At the BLYP level, CuCN (space group P6mm) (+1.2% biaxial strain in the (11-20) plane) (remark: doubtful: it relaxed to a cell whose proportions differ from the given one's by over 8%) shows a harmonic mean of the directional hole effective masses of 3.247 m_0, an E_strained − E_unstrained of 4.366 meV atom⁻¹ and an average in-plane normal stress (+ tensile, − compressive) of 2.915 GPa. According to DFT-PBEsol, CsMnCl3 (space group Pm-3m) has a harmonic mean of the directional hole effective masses of 1.049 m_0 and a largest local spin magnetic moment μ_spin of 4.199 Bohr magnetons. According to TM, ZrTiGe2O8 (space group No. 82) (-1.2% equibiaxial strain in (001)) (remark: doubtful) has a harmonic mean of the directional hole effective masses of 1.599 m_0. At the GLLB-SC level, Pb3Be3S2Se4 (space group Cm) (+0.75% uniaxial strain along [010]) shows a harmonic mean of the directional hole effective masses of 0.675 m_0. According to GAM, Bi3Se3O2 (space group No. 139) has a harmonic mean of the directional hole effective masses of 0.790 m_0. According to DFT (r2SCAN), NaClF (space group No. 139) (-1.6% equibiaxial strain in (110)) has a harmonic mean of the directional hole effective masses of 1.683 m_0, an E_strained − E_unstrained of 1.796 meV atom⁻¹ and an average in-plane normal stress (+ tensile, − compressive) of -1.025 GPa. At the DFT-PBEsol level, the strontium bismuth oxide Sr2Bi2O7 (space group No. 74) (remark: doubtful) shows a harmonic mean of the directional hole effective masses of 1.890 m_0. At the r2SCAN+D3(BJ) level, C2H8N2 (space group No. 14) (at 3 GPa) (remark: doubtful) shows a harmonic mean of the directional hole effective masses of 1.045 m_0. According to PBEsol+D3(BJ), the lithium barium tin oxide Li2BaSnO4 (space group No. 121) (remark: doubtful) has a harmonic mean of the directional hole effective masses of 1.226 m_0. At the r2SCAN+D3(BJ) level, C4H5NO4Se (space group No. 2) (remark: doubtful) shows a harmonic mean of the directional hole effective masses of 4.771 m_0. According to AM05, K2LaNb5O15 (space group P4/mbm) has a harmonic mean of the directional hole effective masses of 2.282 m_0. At the DFT-PBEsol level, SrTa2As2O11 (space group Cm) (on the lattice of SrTa2V2O11) (remark: doubtful) shows a harmonic mean of the directional hole effective masses of 2.539 m_0. At the mBJ level, the potassium iridium telluride KIrTe2 (space group No. 164) shows a harmonic mean of the directional hole effective masses of 1.384 m_0. At the vdW-DF3-opt2 level, C10H2F2O2S2 (space group C2/c) shows a harmonic mean of the directional hole effective masses of 4.720 m_0. At the rVV10 level, C54H58Sn2 (space group No. 2) (remark: doubtful) shows a harmonic mean of the directional hole effective masses of 1.865 m_0. At the rVV10 level, C50H48N6O2 (space group No. 2) (remark: doubtful) shows a harmonic mean of the directional hole effective masses of 6.256 m_0.